formula	space group	case	functional	remark	change in unrelaxed cleavage energy per Ta atom with respect to the pristine crystal [eV]	maximum traction under rigid separation (estimated at the r2SCAN peak-traction opening) [GPa]	relative change in cohesive strength vs. the pure crystal (estimated at the r2SCAN peak-stress separation) [%]
ruthenium	P6₃/mmc, No. 194	cleavage through a sheet of Ta on Ru sites in the (0001) plane, 5.26 Ta per nm² or 1 per 3 primitive cells of the plane, neutral cell, cut between atomic planes 2.13 Å apart	r²SCAN+rVV10 on r²SCAN geometries	not checked against measurements	-0.22	40.4	-3.8